Simulation summary

At the transition-state theory on HSE06-D3(BJ)//r²SCAN+rVV10 level, trimethylgallium adsorbed on a full inhibitor layer of (dimethylamino)trimethylsilane (bound by SiMe3(NMe2) + H* → SiC3H9* + C2H7N; 2.5 per nm²) on amorphous HfO2 surface bearing 6.7 OH groups per nm² (surface cell area 1.19 nm²) (remark: not checked against measurements; one patch of a glass that a learned potential made; with estimated vibrations) shows a decadic logarithm of the molecular desorption rate constant in s⁻¹ at 150 °C of 10.6 and a decadic logarithm of the molecular desorption rate constant in s⁻¹ at 250 °C of 12.5.